Calculated properties

* Ba2LaAlTe5 (Cmc21): HSE06 calculated band gap 1.65 eV
* OsCl$_{4}$F$_{2}$ (P$\bar{1}$, No. 2): HSE06 calculated band gap 0.00 eV
* SrCu$_{4}$As$_{2}$ (P4$_{2}$/mnm, No. 136): HSE06 calculated band gap 0.00 eV
* Sr3CdBr6Cl2 (C2/m): r2SCAN+rVV10 calculated band gap 3.72 eV
* CsHgRuCl$_{6}$ (P312, No. 149): r2SCAN+rVV10 calculated band gap 0.47 eV
* AgMnVCl$_{6}$ (P$\bar{3}$1c, No. 163): r2SCAN+U calculated band gap 0.88 eV
* C12H8N2O9P2VZn2 (P-1): HSE06 calculated band gap 3.28 eV
* BaCaSn (P4/nmm): HSE06 calculated band gap 0.64 eV